| Compound | Space group | Case | Method | Remark | Equilibrium activation energy of diffusion by Ta vacancies, from its most stable site (Ta-rich) [eV] | Equilibrium activation energy of diffusion by Ta vacancies, from its most stable site (N-rich) [eV] |
|---|---|---|---|---|---|---|
| TaN | P-62m | dissolved Li, rich limits set by the pure elements or spontaneous vacancies, ignoring other compounds | r2SCAN | this method missed its lab check; may not be converged with the cell's size; this route is in doubt | 7.42 | 4.72 |